Simulation summary

crystal	symmetry	case	method	remark	surface energy per unit area [J m⁻²]
SrAl3Ge	P4/mmm	(001) surface, another cut	r2SCAN	-	0.67
SrCu9Si4	I4/mcm	(103) surface	r2SCAN	-	1.48
monoclinic Ga5Al3GeO14	C2/m, no. 12	(001)-oriented surface	r2SCAN	-	1.46
Sc2CoGa	P4/mmm	(103) surface	r2SCAN	-	1.68
trigonal Ti2Al2N (titanium aluminum nitride)	P-3m1, no. 164	(01-12)-oriented surface	PBEsol	-	1.39
HgAuTeI	Pmma	(010) surface	r2SCAN+rVV10	-	0.21
rhombohedral GaRh3O6 (gallium rhodium oxide)	R3, no. 146	(0001)-oriented surface	r2SCAN	-	1.32
tetragonal K2GaAlTe4 (potassium gallium aluminum telluride)	I-42m, no. 121	(110)-oriented surface	r2SCAN+rVV10	may be polar	0.83
Na3IrHg2Sn3	P-62m	(30-31) surface	r2SCAN	-	0.58
cubic Hf-Ti-Ru-Sn compound Hf3Ti3Ru8Sn2	Pm-3m, no. 221	(321)-oriented surface	r2SCAN+rVV10	-	2.88
hexagonal Cu3S4 (copper sulfide)	P63/m, no. 176	(12-30)-oriented surface	r2SCAN	-	0.12
Hf5Pb2B8	R-3m	(0001) surface	r2SCAN	-	0.14